[the study of adsorption in HSE06 (starting from r²SCAN's structures)] Rh3Bi2S2 (space group C2/m), (001) surface: HSE06-calculated hydrogen adsorption energy ΔE_H = 0.27 eV, adsorption energy E_ads of CO calculated with the HSE06 hybrid functional = -0.746 eV, HSE06 adsorption energy difference E_ads(H) − E_ads(CO) = 1.02 eV
[the study of adsorption in HSE06 (starting from r²SCAN's structures)] LiCuSb (space group F-43m), (111) surface (remark: on one of two sides that nearly tie): HSE06-calculated hydrogen adsorption energy ΔE_H = -0.32 eV
[the study of adsorption in HSE06 (starting from r²SCAN's structures)] BiNiSe(100) slab (space group P2₁3): HSE06-calculated hydrogen adsorption energy ΔE_H = 0.12 eV, HSE06-calculated sulfur adsorption energy ΔE_S = 0.17 eV, HSE06 adsorption energy difference ΔE_H* − ΔE_S* = -0.05 eV
[the study of adsorption in HSE06 (starting from r²SCAN's structures)] Ti₅Nb₃(001) slab (space group Pmm2): HSE06-calculated hydrogen adsorption energy ΔE_H = -0.862 eV
[the study of adsorption in HSE06 (starting from r²SCAN's structures)] ScTaN2 (space group P63/mmc), (10-10) surface: HSE06-calculated hydrogen adsorption energy ΔE_H = -1.12 eV, HSE06-calculated chlorine adsorption energy ΔE_Cl = -2.96 eV, HSE06 adsorption energy difference ΔE_H* − ΔE_Cl* = 1.85 eV
[the study of adsorption in HSE06 (starting from r²SCAN's structures)] Hf₃TiV₈(201̄) slab (space group Cm): HSE06-calculated hydrogen adsorption energy ΔE_H = -1.04 eV
[the study of adsorption in HSE06 (starting from r²SCAN's structures)] Mo₂Ge₂C(0001) slab (space group P6₃/mmc): HSE06-calculated hydrogen adsorption energy ΔE_H = -0.45 eV, HSE06-calculated chlorine adsorption energy ΔE_Cl = -0.72 eV, HSE06 adsorption energy difference ΔE_H* − ΔE_Cl* = 0.27 eV
[the study of adsorption in HSE06 (starting from r²SCAN's structures)] ZrNb₂C₃(010) slab (space group Immm): HSE06-calculated hydrogen adsorption energy ΔE_H = 0.092 eV
[the study of adsorption in HSE06 (starting from r²SCAN's structures)] CaCu₄As₃(102) slab (space group P4/mmm): HSE06-calculated hydrogen adsorption energy ΔE_H = 0.003 eV, adsorption energy E_ads of CO calculated with the HSE06 hybrid functional = -0.41 eV, HSE06 adsorption energy difference E_ads(H) − E_ads(CO) = 0.41 eV
[the study of adsorption in HSE06 (starting from r²SCAN+rVV10's structures)] Ag₃Zn₄F₁₂(110) slab (space group Im3̄): HSE06-calculated hydrogen adsorption energy ΔE_H = -1.85 eV
[the study of adsorption in HSE06 (starting from r²SCAN+rVV10's structures)] Y3BiS6 (space group P21/m), (10-1) surface (remark: at this coverage): HSE06-calculated hydrogen adsorption energy ΔE_H = 0.64 eV
[the study of adsorption in HSE06 (starting from r²SCAN's structures)] HfZr₉In₂(100) slab (space group Amm2): HSE06-calculated hydrogen adsorption energy ΔE_H = -1.40 eV, adsorption energy E_ads of OH calculated with the HSE06 hybrid functional = -2.569 eV, HSE06 adsorption energy difference E_ads(H) − E_ads(OH) = 1.17 eV
[the study of adsorption in HSE06 (starting from r²SCAN's structures)] Mo₅B₆(131) slab (space group Cmmm): HSE06-calculated hydrogen adsorption energy ΔE_H = -0.40 eV
[the study of adsorption in HSE06 (starting from r²SCAN+rVV10's structures)] anti-Ruddlesden-Popper Ca₄Sb₂O(001) slab (remark: at this coverage): HSE06-calculated hydrogen adsorption energy ΔE_H = 1.35 eV
[the study of adsorption in HSE06 (starting from r²SCAN's structures)] MoB (space group I41/amd), (112) surface: HSE06-calculated hydrogen adsorption energy ΔE_H = -0.296 eV
[the study of adsorption in HSE06 (starting from r²SCAN's structures)] HfTi₂C₃(010) slab (space group Immm): HSE06-calculated hydrogen adsorption energy ΔE_H = -0.87 eV